First-principles data

ZrSi2 [#63], antisite mixing between the sublattices, long-range order parameter 0.76, where 1 is ordered and 0 random
functional: LDA on PBEsol geometries
remark: the lattice partly rebuilt itself on relaxing
density of states at the Fermi level: 0.32 states/(eV atom)
ΔE per atom with respect to the ideal crystal: 0.230 eV/atom

Co2Si [#62], Si randomly substituted for Co, 12.0 per 100 lattice sites, or 18% of the Co sites, begun with parallel moments
functional: r²SCAN on PBEsol geometries
remark: any ferromagnetism of this host is weak, and may not be real; a cell changed shape, which a film might not allow; this functional tends to overestimate metals' moments
density of states at the Fermi level: 0.45 states/(eV atom)

LaSi2 [#141], La randomly substituted for Si, 6.2 per 100 lattice sites, or 9% of the Si sites
functional: GGA-PBEsol
remark: from only two cells; the lattice partly rebuilt itself on relaxing; a cell changed shape, which a film might not allow
density of states at the Fermi level: 0.54 states/(eV atom)

W2N [I41/amd], free-standing 0.39 nm thick (001) film, 6 atomic layers, both faces W-terminated and cut 0.14 Å above the next N layer
functional: r2SCAN meta-GGA
density of states at the Fermi level: 0.381 states/(eV atom)

AlNi [#221], Ir randomly substituted for Ni, 2.8 per 100 lattice sites, or 6% of the Ni sites
functional: r²SCAN on PBEsol geometries
density of states at the Fermi level: 0.40 states/(eV atom)

Al2Pt [#225], unsupported Ø 0.76 nm nanowire with [110] axial orientation, made, 11 atoms per repeat, as Al7Pt4
functional: PBEsol on rescaled r²SCAN geometries
remark: run without spin, though it may be magnetic
density of states at the Fermi level: 1.05 states/(eV atom)

Ta [#229], Sb randomly substituted for Ta, 3.0 per 100 lattice sites
functional: r²SCAN on PBEsol geometries
density of states at the Fermi level: 1.1 states/(eV atom)

AlSc [#221], suspended (110)-oriented film, 1.43 nm in thickness,, 6 atomic layers
functional: RPBE on rescaled r²SCAN geometries
density of states at the Fermi level: 0.454 states/(eV atom)

NiSi [#62], Cl randomly substituted for Si, 6.2 per 100 lattice sites, or 12% of the Si sites
functional: LDA on PBEsol geometries
density of states at the Fermi level: 0.35 states/(eV atom)

Al [#225], S randomly substituted for Al, 12.0 per 100 lattice sites
functional: r²SCAN on PBEsol geometries
remark: the lattice partly rebuilt itself on relaxing; a cell changed shape, which a film might not allow
density of states at the Fermi level: 0.35 states/(eV atom)

Al3Ni2 [#164], suspended (10-10)-oriented film, 0.42 nm in thickness,, 4 atomic layers, both faces Al-terminated
functional: r2SCAN meta-GGA
density of states at the Fermi level: 0.270 states/(eV atom)

CuAl2 [I4/mcm], randomly placed Mo atoms on Al sites, 6.2 per 100 lattice sites, or 9% of the Al sites
functional: LDA on PBEsol geometries
density of states at the Fermi level: 0.38 states/(eV atom)